crystal & functional & energy change from the start [eV] \\
\hline
Si: the Si(001) surface with 3 F added, structure b0271a & r2SCAN meta-GGA & -1.42 \\